First-principles data

We ran DFT (PBEsol) on a neutral vacancy on the Ti sublattice (site 2 of 3) in As₂C₂MnTi₃ in P3m1 (32-atom cell) and found that its electronic density of states near the Fermi level (within about 0.4 eV) is 0.458 states/eV per atom, its spin polarization ratio near the Fermi energy is 1.04 %, its net spin magnetic moment per cell is 5.853 μB and its largest single-site spin moment (m_max) is 1.538 μB. We ran rVV10 on a neutral Se vacancy (site 1 of 4) in W3SnS4Se4 in Pm (24-atom cell) and found that its electronic density of states near the Fermi level (within about 0.4 eV) is 0.213 states/eV per atom. When a neutral Ge vacancy (next to 8 Ge, 2 Nb, 1 Si and 3 Ti) in Ti3NbGe5Si3 in P2 (36-atom cell) is calculated with rSCAN, the electronic density of states near the Fermi level (within about 0.4 eV) is 0.390 states/eV per atom. We ran AM05 on khatyrkite (Al₂Cu) and found that its electronic density of states near the Fermi level (within about 0.4 eV) is 0.344 states/eV per atom. We ran HSE06 hybrid DFT on HfMn₂Pt₉ in P4/mmm and found that its electronic density of states near the Fermi level (within about 0.4 eV) is 0.470 states/eV per atom, its spin polarization ratio near the Fermi energy is 9.67 % and its largest single-site spin moment (m_max) is 4.390 μB. We ran r2SCAN meta-GGA on CoIr₃La₁₈Ni₂ in P-1 and found that its electronic density of states near the Fermi level (within about 0.4 eV) is 1.177 states/eV per atom and its mixing enthalpy with respect to R-3 La₆IrCo and R-3 La₆IrNi is -0.327 meV per atom. We ran r2SCAN meta-GGA on a neutral vacancy on the La sublattice (14-fold site) in AgLa₄Mg₃ in P4/mmm (32-atom cell) and found that its electronic density of states near the Fermi level (within about 0.4 eV) is 0.989 states/eV per atom. We ran HSE06 hybrid DFT on a neutral vacancy on the Nb sublattice in Nb₂TaW₅ in I4/mmm (32-atom cell) and found that its electronic density of states near the Fermi level (within about 0.4 eV) is 0.509 states/eV per atom. We ran rev-vdW-DF2 on substitutional Sb in Te in Pm-3m (1 in 64) and found that its electronic density of states near the Fermi level (within about 0.4 eV) is 0.572 states/eV per atom. When Ag₃CuPt₈ in P-4m2 is calculated with r2SCAN meta-GGA (remark: doubtful), the electronic density of states near the Fermi level (within about 0.4 eV) is 0.349 states/eV per atom. When GeIrTi in P6₃/mmc is calculated with SG4, the electronic density of states near the Fermi level (within about 0.4 eV) is 0.644 states/eV per atom. We ran r2SCAN meta-GGA on a neutral Al-on-Sc antisite in Sc2AuAl3 in R-3m (24-atom cell) and found that its electronic density of states near the Fermi level (within about 0.4 eV) is 0.597 states/eV per atom. When neutral Pt on the Sn site in Pt₇Sn in Fm-3m (32-atom cell) is calculated with DFT (PBEsol), the electronic density of states near the Fermi level (within about 0.4 eV) is 1.146 states/eV per atom. We ran r2SCAN+SOC on Sc₇Si₁₆W in C2 (middle pair) and found that its electronic density of states near the Fermi level (within about 0.4 eV) is 0.305 states/eV per atom. When PdRhRu₁₂ in P2/m is calculated with DFT (PBEsol), the electronic density of states near the Fermi level (within about 0.4 eV) is 1.074 states/eV per atom, the Hill-averaged shear modulus GH is 192.8 GPa, the Hill-averaged Young's modulus is 483.1 GPa, the highest Gamma-point phonon wavenumber of the calculated cell is 252.2 cm-1, the mixing enthalpy with respect to R-3m PdRu₆ and R-3m RhRu₆ is 7.543 meV per atom and the VRH Poisson's ratio is 0.253. When a neutral V vacancy (16-fold site) in Ti2V11 in R-3m (52-atom cell) is calculated with r2SCAN meta-GGA, the electronic density of states near the Fermi level (within about 0.4 eV) is 1.290 states/eV per atom.